Computed values

compound & system & theory & remark & result \\
\hline
gas-phase reaction TiCl4 + HBr → TiBrCl3 + HCl & - & transition-state theory with Eckart tunneling on r2SCAN-D4//ωB97X-D3(BJ) & the same calculation in ωB97M-V missed its lab check on rates & decadic logarithm of the reaction rate constant in cm³ per molecule per second at 100 °C in the high-pressure limit -18.4; decadic logarithm of the reaction rate constant in cm³ per molecule per second at 200 °C in the high-pressure limit -17.1; decadic logarithm of the reaction rate constant in cm³ per molecule per second at 300 °C in the high-pressure limit -16.2; decadic logarithm of the reaction rate constant in cm³ per molecule per second at 400 °C in the high-pressure limit -15.6 \\
Si–Br bond-breaking reaction of Si(SiH3)3–Br, a cluster model for Si following halogen-based etching, with OH⁻(aq) & 2 more waters included explicitly, 1 mol dm⁻³ etchant, proceeds directly with no adduct & ωB97M-V/SMD//B3LYP-D4 & this method missed its lab check & ΔEel(separated reactants → reactant complex) -25.3 kJ mol⁻¹; electronic energy of the exit-channel complex relative to the separated-reactant asymptote -160.4 kJ mol⁻¹ \\
the aqueous oxidation of the Ge-Si bond of Ge(OH)3-SiH3 (a cluster model of SiGe) by ClO⁻ & 3 further explicit waters, etchant at 1 mol/L, multistep oxidation & ωB97M-V/SMD//B3LYP-D4 & this method missed its lab check; the change with temperature is unreliable; only the oxidant's O transfer was searched, and its Cl transfer may be much faster; ωB97M-V's barriers for Ge and SiGe are far above those from measured etch rates & Gibbs free energy barrier at 80 °C (largest rise from the reactants or any preceding minimum) 44.2 kJ mol⁻¹; base-10 logarithm of the per-bond Eyring rate in s⁻¹ at 80 °C and an etchant concentration of 1 mol L⁻¹ 6.3 \\
F/Ir(110) (single adatom) & - & PBEsol & - & nearest-neighbor Ir distance at the saddle point of the minimum-barrier hop 2.01 Å; transition-state height above the clean surface's topmost atom, for the lowest-barrier hop 1.77 Å; Bader charge at the transition state of the lowest-barrier hop -0.58 e; abs(μ_spin) on the adatom (Hirshfeld, easiest-hop saddle) 0.00 μ_B \\